Calculated properties

Task: estimate the HSE06 result for Sr9In2As6Te3 in C2/m.
Answer: calculated least direct gap 1.42 eV and calculated band gap with spin-orbit coupling 1.31 eV

Task: estimate the r2SCAN+U (on a learned potential's structures, which DFT didn't relax again where its forces were small, with any size correction from that potential's own relaxations) result for Y$_3$MnAl$_4$O$_{12}$ in Ibca, no. 73 (ion: Cu, by: interstitial, directions: 1) (remark: here with no correction for the supercell's size).
Answer: migration barrier for interstitial Cu along the easiest path 0.57 eV